First-principles data

Compound; Case; Functional; Mean Bader charge on Ce atoms [e]; Mean Bader charge on Hf atoms [e]; Mean Bader charge on Zr atoms [e]; Mean Bader charge on O atoms [e]
antipolar orthorhombic (Pbca) Hf0.5Zr0.5O2 with Ce on 12.5% of the cation sites; clamped to the polar phase's (001) plane at -2% biaxial strain, in its own lowest orientation, one quasi-random Hf14Zr14Ce4O64 cell; r2SCAN+rVV10; 2.41; 2.73; 2.69; -1.33